Simulation summary

AgGa3P2Se2 in P-4m2, #115 by r2SCAN -> hole conductivity effective mass (directional harmonic mean) 0.306 m0
Ca3PBrI2 in Pm, #6 by r2SCAN+SOC -> hole conductivity effective mass (directional harmonic mean) 1.372 m0
Pb8S3Se4Te in R3m by r2SCAN (remark: doubtful) -> hole conductivity effective mass (directional harmonic mean) 0.151 m0
Li4NCl in R-3m, #166, -1% equibiaxial strain in (0001) by PBEsol (remark: doubtful) -> hole conductivity effective mass (directional harmonic mean) 0.974 m0
Ag2ScGaSe4 in I-4, #82 by r2SCAN -> hole conductivity effective mass (directional harmonic mean) 2.148 m0
Pb2Sb2O4IBr in Pm by LDA (remark: doubtful: it relaxed to a cell whose proportions differ from the given one's by over 8%) -> hole conductivity effective mass (directional harmonic mean) 1.224 m0, largest normal-mode wavenumber at the simulation cell's Brillouin-zone center 549.8 cm^-1, PbSbO2I–PbSbO2Br mixing energy (P21/m endmembers as reference) 4.574 meV/atom
KZrF5 in Immm by LDA (remark: doubtful) -> hole conductivity effective mass (directional harmonic mean) 8.751 m0
CaMgS2O8 in P-3m1, #164 by PBEsol (remark: doubtful) -> hole conductivity effective mass (directional harmonic mean) 2.541 m0